Computed values

compound; system; theory; remark; E_surf [J/m^2]
chalcopyrite CuInSe2; (110)-oriented surface, slab thickness = 8.3 Å; PBE+D3(BJ); doubtful: it includes the strain energy of another functional's geometry; 0.54